We ran DFT-r2SCAN on an oxygen interstitial defect neighboring a nitrogen interstitial defect in Si (silicon) (charge -1) (remark: such values missed their lab check; one k-point can split like atoms by about 0.3 eV; the frozen core may make Si's shifts 10 to 20% too large) and found that its initial-state chemical shift of the Si 2p binding energy with respect to the defect-free host, averaged over 2 atoms located 4.1 Å from the center of the defect is -0.35 eV, its initial-state chemical shift of the Si 2p binding energy with respect to the defect-free host, averaged over 2 atoms located 4.2 Å from the center of the defect is -0.42 eV, its ΔE_B(Si 2p) w.r.t. perfect bulk (initial-state approx., 1 atom, 4.5 Å from defect center) is -0.12 eV and its ΔE_B(Si 2p) w.r.t. perfect bulk (initial-state approx., 1 atom, 4.7 Å from defect center) is -0.14 eV.